First-principles data

Task: estimate the r2SCAN result for tetragonal Ir₃Zr₂Mg (P4/mmm).
Answer: computed energy band gap 0.00 eV

Q: What does LDA give for orthorhombic Sn₂BaTe₃ (Pmc2₁)?
A: The harmonic average of the effective mass of holes over crystal directions is 0.543 mₑ.

Task: estimate the r2SCAN result for the (112̄0) surface of rhombohedral AcCsTe₂ (R3̄m) (thickness t = 4.8 Å).
Answer: surface energy γ 0.37 J m-2

Task: estimate the PBEsol result for tetragonal RuNi₃Co₂ (P4/mmm).
Answer: density of electronic states g(E) within roughly 0.4 eV on either side of the Fermi level 1.333 states/eV per atom, spin polarization ratio near the Fermi energy -46.13 %, maximum local spin moment 1.721 μB, magnetocrystalline anisotropy energy E_MCA (positive favors an easy axis) 0.054 meV per atom, E_MCA/V (easy axis positive) 0.787 MJ/m³ and orbital magnetic moment μ_L of the most magnetic species 0.092 μB

Q: What does LDA give for a neutral Si vacancy in Cr6InSi (Pm-3) (32-atom cell, from the pure elements) (remark: doubtful: it includes the strain energy of another functional's geometry)?
A: The defect formation energy is 4.87 eV.

Q: What does mBEEF give for monoclinic Mg₂C₃ (C2/m)?
A: The computed energy band gap is 1.90 eV.

Q: What does PBEsol give for a Ni_Co⁰ center (next to 8 Co, 2 Cu and 2 Ni) in rhombohedral CuNiCo₄ (R3) (calculated in a cell of 24 atoms)?
A: The density of electronic states g(E) within roughly 0.4 eV on either side of the Fermi level is 1.049 states/eV per atom, the spin polarization ratio near the Fermi energy is -64.21 %, the net magnetic moment of the simulation cell (spin only) is 27.57 μB and the maximum local spin moment is 1.685 μB.

Q: What does HSE06 give for the (112̄0) surface of rhombohedral ThBaSb₂ (R3̄m) (thickness t = 9.2 Å)?
A: The ionization potential is 3.87 eV.

Q: What does PBEsol give for the (112̄0) surface of trigonal Ni₂CoV₂Si₄ (P3m1) (thickness t = 5.6 Å)?
A: The computed energy band gap is 0.00 eV.

Q: What does HSE06 give for the (1 1 0) surface of tetragonal GeTe₂ (I4̄2d) (thickness t = 10.3 Å)?
A: The ionization potential is 5.45 eV.

Task: estimate the r2SCAN+SOC result for an Au_Pd⁰ center in tetragonal AuPdZr₄ (P4/mmm) (24-site supercell, all Δμ = 0 relative to the elemental phases) (remark: doubtful: it includes the strain energy of another functional's geometry).
Answer: defect formation energy 0.13 eV

Task: estimate the HSE06 result for a neutral O vacancy in ZnInNO (Pmc21) (32-atom cell, from the pure elements) (remark: doubtful: it includes the strain energy of another functional's geometry).
Answer: defect formation energy 3.72 eV

Q: What does PET-OMat-S (machine-learned potential) give for hexagonal NbZr₃C₂N₂ (P6̄m2)?
A: The softest optical mode frequency at q = 0 (negative if unstable) is 112.3 cm-1.

Task: estimate the mBEEF result for a Tl_In center (next to 10 In and 2 Y) in cubic In₇Y (Fm3̄m) (substituted fraction x = 1/28) (remark: doubtful: it includes the strain energy of another functional's geometry).
Answer: ΔE_sub 0.14 eV

Task: estimate the optPBE-vdW result for a 2D form of CrLiBr₄.
Answer: maximum local spin moment 2.912 μB

Task: estimate the LDA result for the (1 0 0) surface of orthorhombic BaS₃ (Aea2) (thickness t = 6.8 Å).
Answer: E_vac − E_CBM 3.62 eV